According to r2SCAN, Li₆Pu₂O₇ [P-1] has a hole effective mass at 2° from the b axis of 3.0 m_0.
According to r2SCAN, YMgPd4In2 [R-3m] has a g(EF) of 0.32 per eV per atom.